Computed values

When monoclinic Ga2ZnBa8 (space group C2/m) is calculated with PBEsol, the ΔH_f is -0.17 eV per atom.

When rhombohedral BiScSe3 (space group R3m) is calculated with rVV10, the Voigt–Reuss–Hill shear modulus is 20.85 GPa, the Young's modulus (Voigt–Reuss–Hill average) is 52.84 GPa, the c11 is 83.34 GPa and the c12 is 26.12 GPa.

When the (010) surface plane of orthorhombic CoNb (space group Pnma) (film thickness 7.9 Å) is calculated with r²SCAN, the work function is 4.53 eV.

We ran HSE12s on a neutral iridium vacancy in antifluorite IrK2Br6 (periodic cell with 36 atoms) and found that its near-Fermi-level density of states (DOS, window half-width ≈ 0.4 eV) is 0.916 states/eV per atom.

When the (010) surface plane of orthorhombic Co5FeZr6 (space group Cmmm) (film thickness 13.3 Å) is calculated with r²SCAN, the avg. NN distance r_NN is 2.695 angstrom, the extent of the slab's atomic coordinates along the surface normal is 11.39 angstrom and the shortest interatomic distance is 2.570 angstrom.

When the (100) surface of Mg4CuZn (space group I422) (13.1 Å film) is calculated with HSE12s, the theoretical E_gap is 0.00 eV.

When an atomically thin sheet of orthorhombic P2S3 (space group Pmn2_1) (3-layer) is calculated with rVV10, the conduction-band effective mass is 1.42 m_e.

We ran HSE06 on tetragonal NiPt8 (space group I4/mmm) and found that its near-Fermi-level density of states (DOS, window half-width ≈ 0.2 eV) is 0.793 states/eV per atom, its spin polarization near E_F is -33.22 % and its largest local magnetic moment (spin contribution) is 1.268 μ_B.

When the (010) surface plane of monoclinic NbHf2VC4 (space group C2/m) (film thickness 4.7 Å) is calculated with MACE-MPA-0 (machine-learned potential), the surface energy σ is 2.86 J/m².

We ran MACE-MPA-0 (machine-learned potential) on neutral antisite gallium on the chromium sublattice in hexagonal GaCrTaC (space group P-6m2) (relative to the pure elements, supercell of 32 atoms) and found that its E_form is 1.78 eV.

We ran r2SCAN+SOC on the (001) surface plane of orthorhombic SnInZr (space group Cmcm) (film thickness 4.2 Å) (remark: doubtful: it includes the strain energy of another functional's geometry) and found that its surface energy σ is 1.05 J/m².

We ran PBEsol on Ni substituting for Co in CoPt3 (space group Pm-3m) (1 in 8) (remark: doubtful) and found that its cell spin magnetic moment is 19.22 μ_B.